Computed values

| Compound | Symmetry | Method | Remark | Heat of formation [eV per atom] |
|---|---|---|---|---|
| Mn3CrTe4 | C2/m | DFT (r2SCAN) | doubtful: it includes the strain energy of another functional's geometry | -0.48 |